CdHg4Se5 (I-4m2, no. 119)
functional: Stillinger-Weber (force field)
volume: 28 Å³ per atom